- the reaction CH3C(CH2)(CH3)N* → CH3C(CH3)N* + CH2* on Si-terminated TaSi2(10-12): RPBE//rev-vdW-DF2 (remark: the barrier may be far too high, as the path may not begin at the reactant's lowest pose) activation barrier relative to the adsorbed reactant 1.24 eV
- an isolated pair of neutral B and Nb atoms, lowest electronic state found, classical scattering by the repulsive part of the potential, by centre-of-mass energy: scalar-relativistic LDA (remark: not checked against measurements) momentum-transfer cross section at 100 eV 2.32 Å², momentum-transfer cross section at 300 eV 1.33 Å², momentum-transfer cross section at 1000 eV 0.602 Å², momentum-transfer cross section at 3000 eV 0.255 Å²
- Hf0.5Zr0.5O2 (polar orthorhombic Pca2₁) doped with Y on 6.25% of the cation sublattice and charge-balanced by vacancies on 1.56% of O sites, (111) film, -3% biaxial strain, Hf15Zr15Y2O63 SQS cell, single domain, axis 1 = long axis, axis 3 ∥ P (fluorite reference): DFT-LDA (remark: not checked against measurements) elastic constant C11 429 GPa, elastic constant C22 411 GPa, elastic constant C33 385 GPa, elastic constant C23 145 GPa, elastic constant C13 179 GPa, elastic constant C12 210 GPa
- the reaction Ru(C6H6)* + O* → Ru* + cyclo[CH(O)CHCHCHCHCH]* on Ru(10-11): harmonic transition-state theory on rev-vdW-DF2 (remark: this method missed its lab check on barriers; the saddle is only one stage's, and another may be higher; DFT didn't follow the whole path) log₁₀(k_1/s⁻¹), forward step, per site with θ = 1 for each adsorbed reactant, T = 200 °C -11.6, log₁₀(k_1/s⁻¹), forward step, per site with θ = 1 for each adsorbed reactant, T = 300 °C -7.2, log₁₀(k_1/s⁻¹), forward step, per site with θ = 1 for each adsorbed reactant, T = 400 °C -4.1, log10 k_b (s⁻¹ per site, unit coverages) at 300 °C 0.3
- zincblende boron monophosphide, silicon at the phosphorus position (SiP), -1 charge state, 1 × 10²⁰ defects per cm³, excluding phonon scattering by free carriers: HSE06 (partly with r²SCAN force constants) + T-matrix and Boltzmann transport (remark: the same calculation in r2SCAN missed its lab check on dopants that give free carriers; the change in the bonds probably reaches beyond the atoms calculated) mean inverse phonon lifetime at 1.5 THz from defect-induced force-constant changes alone 0.0015 ns⁻¹, mean inverse phonon lifetime at 2 THz from defect-induced force-constant changes alone 0.0047 ns⁻¹, mean inverse phonon lifetime at 3 THz from defect-induced force-constant changes alone 0.024 ns⁻¹, mean inverse phonon lifetime at 4 THz from defect-induced force-constant changes alone 0.088 ns⁻¹, mean inverse phonon lifetime at 6 THz from defect-induced force-constant changes alone 1.1 ns⁻¹, mean inverse phonon lifetime at 8 THz from defect-induced force-constant changes alone 9.4 ns⁻¹
- the gas-phase reaction Pt(acac)2 → Pt(acac) + acac, acac: acetylacetonate: a collision-limit estimate on CCSD(T)//PBE0-D3(BJ) with Lindemann falloff (remark: not checked against measurements) log k upper limit (base 10, k in s⁻¹) at 300 °C and 100 Pa N2 -20.3
- alpha-quartz silicon(IV) oxide, fluorine–aluminum complex (FO–AlSi), charge 0, atom: Al with 3 O at 1.68 to 1.70 Å and 1 F at 1.89 Å, part of the defect: DFT (r2SCAN) net Bader charge on Al in the ground state 2.50 e
- gas-phase dissociative ionization e⁻ + Et2S → CH3CH2SCH2CH2 + H⁺ + 2 e⁻, parent molecule: diethyl sulfide: r²SCAN-D4//ωB97X-D3(BJ) (remark: not checked against measurements) thermodynamic threshold energy at 0 K 17.62 eV
- antipolar orthorhombic (Pbca) ZrO2 doped with 6.25 cat.% Sc, charge-compensated by oxygen vacancies on 1.56% of the O sites, -3% biaxial strain relative to the polar phase's (111) plane, lowest-energy orientation for this phase, one Zr30Sc2O63 SQS cell: DFT-LDA (remark: not checked against measurements) minimum pseudocubic lattice parameter 4.943 Å, intermediate pseudocubic lattice parameter 4.989 Å, longest edge of the pseudocubic cell 5.139 Å
- the gas-phase silylation Ir(EtCp)(cod) + SiH4 → Ir(SiH3)(cod) + EtCpH, EtCpH: 1-ethylcyclopentadiene, cod: 1,5-cyclooctadiene: ωB97X-D3(BJ) Ir-Si bond length in the first product (bond formed by the reaction) 2.38 Å, Ir-Si Mayer BO (bond formed, product 1) 0.93, Hirshfeld partial charge on the Ir atom of the first product 0.15 e, distance between the newly bonded H and C atoms in the second product 1.11 Å, second-product Mayer bond order for the newly created H–C bond 0.92
- O-deficient, Nd-doped monoclinic Hf0.5Zr0.5O2 (P21/c), 18.8% of cation sites holding Nd and 4.69% of O sites empty for charge neutrality, fully relaxed Hf13Zr13Nd6O61 supercell, one special quasi-random structure: DFT (r2SCAN) (remark: not checked against measurements; the polar phase is strongly distorted; a more distorted form of the stress-free monoclinic phase is lower) total energy relative to the ferroelectric orthorhombic phase (Pca21) 29.1 meV per formula unit
- isolated neutral Sn–Pb atom pair, energies in the center-of-mass system, collision at zero impact parameter, lowest state found: scalar-relativistic r²SCAN (remark: not checked against measurements; lacks spin-orbit coupling, which matters here) r_min at 1 eV 2.113 Å, r_min at 3 eV 2.004 Å, r_min at 10 eV 1.797 Å, r_min at 30 eV 1.561 Å, r_min at 100 eV 1.285 Å
- SrPdIn4 [#63], relaxed using the r2SCAN functional, a the shortest axis and b the longest: LAK + Boltzmann transport with a constant mean free path (remark: the same calculation in r2SCAN missed its lab check) n_H(295 K) from the magnitude of the mean Hall coefficient 4.59 ×10²² cm⁻³, Hall mobility per nm of mean free path at 295 K 0.799 cm²/(V s)
- ionization of [RuO2F(OH)(H2O)] in water to its conjugate base [RuO2F(OH)2]⁻ and H⁺: PBE0-D3(BJ)/SMD//B3LYP-D4 with no outer waters and a literature proton hydration energy (remark: the same calculation in ωB97M-V/SMD missed its lab check; the method's mean absolute error on like measurements is 4.1 log units; a closed shell was kept, though an open one is lower) acid ionization constant (pK_a) at 25 °C 2.8
- Si(100)-(2×1):Cl with Cl–Si–Si–Cl dimers, C atom (in CH3; bonded to 3 H, and to Si of the surface) of reacted GaMe3 (split into C2H6ClGa (with Cl from the slab, with no bond to the surface) and CH3 (on Si)), areal coverage of 0.85 per square nanometer: r²SCAN+rVV10 (remark: other products may be lower) bonded C–H distance 1.09 Å, distance from adsorbate C to the bonded surface Si atom 1.88 Å, height h above the top non-H atom of the adsorbate-free slab -0.1 Å
- the reaction ring-C6* → chain-C6* on Si-terminated NiSi2(111), chain-C6: a chain of bare carbon atoms, ring-C6: a ring of bare carbon atoms: harmonic transition-state theory on rev-vdW-DF2 (remark: this method missed its lab check on barriers; the surface itself rearranges) log₁₀ of the forward rate constant k_f (s⁻¹) at 200 °C 7.1, log₁₀ of the forward rate constant k_f (s⁻¹) at 300 °C 8.2, log₁₀ of the forward rate constant k_f (s⁻¹) at 400 °C 9.0, 300 °C reverse rate constant, log10(k/s⁻¹) -5.9
- (Y, Nb) co-doped monoclinic ZrO2 (P21/c) with 6.25% Y and 6.25% Nb on the cation sites, 0% biaxial strain relative to the polar phase's (001) plane, lowest-energy orientation for this phase, one Zr28Y2Nb2O64 SQS cell: DFT-LDA (remark: not checked against measurements) calculated E_gap (counting any defect levels) 3.19 eV
- amorphous In-Zn mixed oxide with a molar In-to-Zn ratio of 5:1, O atom (bonded to 2 In and 2 Zn; 3.21 Å from the defect) at interstitial H (charge -1; as a hydroxyl; nearest metals Zn at 2.5 Å, In at 2.6 Å, In at 2.8 Å, In at 2.9 Å and In at 2.9 Å): DFT (r2SCAN) (remark: not checked against measurements; a learned potential made the glass; it may ionize in a larger cell; metals trap two of the electrons, and in HSE06 such forms are almost never as stable as charge +1; includes a lasting rearrangement of the glass; without the cell's charged background, about 0.2 eV higher per unit of positive charge; with the core hole its sign may differ) initial-state O 1s binding energy relative to the average for oxygen in the defect-free film -0.12 eV, O 1s binding energy shift without final-state effects, relative to the same atom in the absence of the defect -0.18 eV
- H2O/fluorinated α-Al2O3(0001) (15.3 bridging F nm⁻²), not dissociated, surface concentration 0.73E14 cm-2: r²SCAN+rVV10 (remark: not checked against measurements) binding energy to the surface (negative if bound) -0.16 eV
- m-ZrO2 (space group P21/c) with substitutional Ta at 6.25% of cation sites and N at 3.12% of anion sites, fully relaxed Zr30Ta2O62N2 supercell, one special quasi-random structure: r²SCAN+rVV10 density 6.121 g/cc, effective infrared-active mode frequency 350 cm-1
- the gas-phase reaction SbCl2(NHtBu) → SbCl2 + NHtBu: a collision-limit estimate on ωB97M(2)//PBE0-D3(BJ) (remark: not checked against measurements) log10(k∞,max/s⁻¹) at 200 °C -10.4, log10(k∞,max/s⁻¹) at 300 °C -5.1, log10(k∞,max/s⁻¹) at 400 °C -1.4
- wurtzite Al0.75Sc0.25N with Si on 6.25% of the cation sites and compensating vacancies on 2.08% of the cation sites, (0001) film at +1% biaxial strain, one quasi-random Al32Sc12Si3N48 cell, single domain: DFT (PBEsol) (remark: not checked against measurements) piezoelectric stress coefficient e33 2.69 C/m2, piezoelectric stress coefficient e31 -0.57 C/m2, piezoelectric stress coefficient e15 -0.22 C/m2, piezoelectric modulus e31,f of a laterally clamped film -2.19 C/m2
- (Ca, Nb) co-doped monoclinic HfO2 (P21/c) with 3.12% Ca and 6.25% Nb on the cation sites, fully relaxed Hf29Nb2CaO64 supercell, one special quasi-random structure: r²SCAN+rVV10 (remark: not checked against measurements) bulk modulus K (VRH) 184 GPa, G_VRH 101 GPa
- gas-phase reaction e + Ir(C2H4) → C2H4⁺ + Ir + 2e: CCSD(T)//ωB97X-D3(BJ) (remark: not checked against measurements; includes a large, rough spin-orbit shift) thermodynamic threshold energy at 0 K 12.50 eV
- polar orthorhombic (Pca21) ZrO2 with Ce on 6.25% of the cation sites, (111) film, 0% biaxial strain, Zr30Ce2O64 SQS cell, single domain, axis 1 = long axis, axis 3 ∥ P (fluorite reference): r²SCAN+rVV10 (remark: not checked against measurements) piezoelectric stress coefficient e33 -1.72 C/m2, piezoelectric stress coefficient e31 -1.63 C/m2, piezoelectric stress coefficient e32 -1.90 C/m2, piezoelectric stress coefficient e15 -0.21 C/m2, piezoelectric stress coefficient e24 0.74 C/m2
- Si2Cl6 adsorbed on fluorinated monoclinic ZrO2(-111), with 18.0 F per nm², coverage 0.75 per nm², intact: RPBE-D3//r²SCAN+rVV10 (remark: not checked against measurements; the surface is metastable, as it has a lower form) binding energy to the surface (negative if bound) -0.45 eV
- ZnSe (zinc monoselenide), carbon interstitial (C_i), Δμ_i = 0 for all elements, relative to the elemental phases: hybrid DFT (HSE06) (remark: a lower state may be missing; not checked against measurements) E_form at the VBM (q = -1) 7.76 eV
- the aqueous cleavage of the Si-O bond of Si(OH)3-OAl(OH)3⁻ (a cluster model of a silicate of Al) by water (helped by H3PO4), 3 further explicit waters, etchant at 1 mol/L, associative path: LC-ωPBE-D3(BJ)/SMD//B3LYP-D4 (remark: this method missed its lab check; includes the metal's uptake of water; the metal may hold too few waters; forms with a further bridge, which can be much lower, were left out) reactant-complex free energy at 25 °C, referenced to the free reactants -7.2 kJ mol⁻¹, G_rel of the 1st TS (forming Si–O bond, 25 °C, zero at separated reactants) 70.3 kJ mol⁻¹, Gibbs energy change from the separated reactants to the first intermediate (adduct) at 25 °C 55.5 kJ mol⁻¹, G_rel of intermediate 2 (adduct, 25 °C, reference: reactants at infinite separation) 43.6 kJ mol⁻¹, G(TS3, Si-O breaking) − ΣG(isolated reactants) at 25 °C 52.8 kJ mol⁻¹, relative Gibbs energy of the post-reaction complex (25 °C, separated reactants as zero) -0.5 kJ mol⁻¹
- bare NiSi(010), in the setting Pnma, whose b is the shortest axis, surface Si atom (bonded to 4 Ni and Si, and to Si of the adsorbate; 0.1 Å above the adsorbate-free surface's top heavy atom) beside intact adsorbed SiCl4, coverage 0.89 per nm²: PBEsol ΔSCF on r²SCAN+rVV10 geometries (remark: its lab check passed, but had no case like this; the thin slab distorts; the surface is metastable, as it has a lower form; at best metastable, as a reacted form is lower) Si 2p3/2 BE (vs. E_F, one-point calibration to experiment) 99.49 eV, ΔE_B(Si 2p3/2) relative to the substrate line -0.27 eV
- mercury at the Σ9 (221)[1-10] symmetric tilt grain boundary in fcc aluminum, one solute per 0.96 nm² of boundary area: DFT (PBEsol) (remark: the same calculation in r2SCAN missed its lab check) minimum segregation energy over all sites, relative to a substitutional site in bulk Al (negative if bound) -0.35 eV
- the gas-phase dissociation FeCl(CO)4⁻ → Fe(CO)4⁻ + Cl: ωB97M-V//ωB97X-D3(BJ) (remark: not checked against measurements; the double hybrid and the other functionals disagree) ΔE of dissociation at 0 K 3.59 eV
- Au at the coincidence interface of Cu(111) with bcc Ta(110), one solute atom per 0.78 nm², matched at 14:10 surface cells, rotated by 10.2°, Ta strained by 3.1% and -2.7%: DFT (PBEsol) (remark: the same calculation in r2SCAN missed its lab check; an idealized interface, with no sites tried inside the Ta; the conductor would break within itself first) Rice-Wang strengthening energy per solute atom (positive = strengthening, negative = embrittling), solute remaining on the Cu surface -0.17 eV